monoclinic (P21/c) Hf0.5Zr0.5O2 with Ga on 6.25% of the cation sites and compensating vacancies on 1.56% of the O sites, clamped to the polar phase's (001) plane at +2% biaxial strain, in its own lowest orientation, one quasi-random Hf15Zr15Ga2O63 cell / r2SCAN+rVV10 (remark: not checked against measurements) / smallest of the three pseudocubic lattice parameters 5.124 angstrom / intermediate pseudocubic lattice constant 5.127 angstrom / maximum pseudocubic lattice parameter 5.348 angstrom
monoclinic (P21/c) Hf0.5Zr0.5O2 with Mg on 3.12% of the cation sites and compensating vacancies on 1.56% of the O sites, stress-free, one quasi-random Zr16Hf15MgO63 cell / HSE06 on r2SCAN+rVV10 geometries (remark: not checked against measurements) / calculated E_g (counting any defect levels) 5.4 eV
SOCl2 bound to hydroxylated monoclinic HfO2(-111), areal OH densities: terminal 2.3/nm², bridging 2.3/nm², coverage 0.76 per nm², reacted: split into SOCl (on Hf and O) and Cl (on Hf), 1 S-Cl bond opened / RPBE-D3//r2SCAN+rVV10 (remark: not checked against measurements; other products may be lower) / ΔE_ads, reactive, from the gas phase (exothermic < 0) -1.89 eV
RhAl (space group Pm-3m), Cl trapped at a vacancy of Rh, Cl next to 8 Al and 5 Rh / r²SCAN (remark: rough, from a coarse k-mesh) / Ω_rel 8.2 Å3
4H-SiC, (V_C + F_C) complex, 4H polytype, charge +2, spin 1/2, on the quasi-cubic site of C and the quasi-cubic site of C, about C1 symmetry, nucleus: F with 2 Si at 1.88 to 1.90 Å, part of the defect, 3.73 Å from the atom with the most spin / DD-PBE0 on HSE06 geometries (remark: rough, as it's sensitive to the k-mesh) / isotropic ¹⁹F hyperfine coupling constant -31.6 MHz / anisotropic ¹⁹F hyperfine constant b (A∥ = a + 2b) 1.48 MHz
an SnS-type monolayer of SnSe, at +4% biaxial strain, relaxed from a polar start / LDA (remark: not checked against measurements) / lattice period along the armchair axis 4.365 angstrom / lattice parameter in the zigzag direction 4.366 angstrom / vertical centre-to-centre distance between the highest and lowest atoms 2.68 angstrom / ferroelectric displacement of the metal atoms in the armchair direction 0.290 angstrom / 2D polarisation P_∥ parallel to the layer 228 pC/m / mean effective charge of a metal cation over its polar off-centre shift 4.7 e
SiO2 (nitrided) on SiC (4H polytype, polar planes), O atom (bonded to 1 H at 1.03 Å, 1 C at 1.57 Å and 1 Si at 1.79 Å; bonded to the added H; 0.7 Å into the amorphous SiO2 from the interface at the C face (000-1) of 4H-SiC) at interstitial H (charge +1; 0.8 Å into the amorphous SiO2 from the interface at the C face (000-1) of 4H-SiC) in a stack / r2SCAN ΔSCF on HSE06 geometries (remark: atoms' shifts narrowly missed their lab check; one small model of the interface) / O 1s XPS peak shift toward higher binding energy from the average position inside the amorphous SiO2 before the defect is introduced 2.46 eV
RuAl (space group Pm-3m, cubic), freestanding (110) thin film (t = 2.95 nm), 14 layers of atoms, upper face decorated with ordered nitrogen adatoms (7.9 nm⁻²), J ∥ [001], T = 300 K / RPBE on rescaled r2SCAN geometries (remark: not checked against measurements; functionals differ widely on its moments) / ballistic Landauer conductance per width 40.9 G₀/nm / ballistic conductance per unit area 1.06 ×10¹⁵ S/m² / ballistic conductance per unit area relative to bulk 0.855 / conductivity normalised by its bulk value at the same constant τ 0.632 / G_bal/G_bal,clean along the same crystal direction 0.906
the reactant complex of the gas-phase protolysis NiCl2 + N2H4 → Ni(NH2NH)Cl + HCl, triplet / r2SCAN-D4//ωB97X-D3(BJ) (remark: not checked against measurements) / enthalpy relative to the separated reactants at 298 K -132.3 kJ mol⁻¹
Co (space group Fm-3m, cubic), freestanding (111) thin film (t = 1.2 nm), thickness 6 ML, temperature 300 K, current direction [10-1] / RPBE on rescaled PBEsol geometries (remark: not checked against measurements) / ballistic conductance per unit width at E − E_F = -0.2 eV 19.9 G₀/nm / ballistic conductance per unit width at E − E_F = -0.1 eV 18.3 G₀/nm / ballistic conductance per unit width at E − E_F = +0.1 eV 20.0 G₀/nm / ballistic conductance per unit width at E − E_F = +0.2 eV 21.3 G₀/nm
isolated neutral Be–W diatomic system, lowest electronic state identified / scalar-relativistic r2SCAN / excitation energy from the lowest to the next electron configuration found at 0.45 Å 0.84 eV / excitation energy from the lowest to the next electron configuration found at 0.5 Å 0.82 eV / excitation energy from the lowest to the next electron configuration found at 0.6 Å 0.77 eV / excitation energy from the lowest to the next electron configuration found at 0.7 Å 0.75 eV / excitation energy from the lowest to the next electron configuration found at 0.8 Å 0.75 eV / excitation energy from the lowest to the next electron configuration found at 0.9 Å 0.76 eV
breakdown of Ru(PF2)2(PF3) already adsorbed on ruthenium (0001) into Ru(PF2)(PF3)* and PF2* / harmonic transition-state theory on optB88-vdW//rev-vdW-DF2 (remark: the same calculation in rev-vdW-DF2 missed its lab check on barriers; a ligand is bound by another atom than usual) / log10 of the forward rate constant in s⁻¹ at 200 °C 4.7 / log10 of the forward rate constant in s⁻¹ at 300 °C 6.2 / log10 of the forward rate constant in s⁻¹ at 400 °C 7.3
O-enriched TiN(001)/monoclinic HfO2(010)/TiN(001) heterostructure (O excess of 7.5 nm⁻²), O atom (bonded to 2 Ti at 1.76 to 2.13 Å and 1 Hf at 2.09 Å; 3.1 Å from the defect's centre; 2.0 Å into the monoclinic HfO2(010) from the electrode's outer plane) at Si on Hf's site (3.4 Å into the monoclinic HfO2(010) from the electrode's outer plane) in a stack / r²SCAN (remark: one small model of the interface) / q_Bader(O) in the ground state -1.11 e / change in the atom's electron count on creating its core hole, for bands within about 1 eV of the Fermi level 0.00
Cd (space group P63/mmc, hexagonal), slip by 1/3[-12-10] on the (10-11) plane / PBEsol on r2SCAN geometries (remark: not checked against measurements) / γ_usf with in-plane atomic positions held fixed and relaxation along the plane normal 332 mJ/m²
breakdown of C2H5 already adsorbed on molybdenum (111) into CH3* and CH2* / harmonic transition-state theory on RPBE//rev-vdW-DF2 / log10 of the forward rate constant in s⁻¹ at 200 °C 2.6 / log10 of the forward rate constant in s⁻¹ at 300 °C 4.5 / log10 of the forward rate constant in s⁻¹ at 400 °C 5.8 / common logarithm of the rate constant of the back reaction in s⁻¹ per site, at 300 °C and unit coverages 2.8
gaseous AlCl2(hfac), name: dichloro(hexafluoroacetylacetonato)aluminium / ωB97M-V//ωB97X-D3(BJ) (remark: not checked against measurements) / vertical ionisation energy (VIE) 10.94 eV / adiabatic ionization energy 10.40 eV / vertical first electron affinity 2.30 eV / EA (adiabatic) 2.90 eV / VDE (anion) 3.40 eV